HSE06 at r2SCAN's lattice predicts that a B atom occupying a Ga lattice site complexed with an As atom occupying a N lattice site in wurtzite GaN (q = +4, point group C1) (remark: further local modes may be missing) has a mean B–N distance (defect B to 2 N neighbours) of 1.456 angstrom.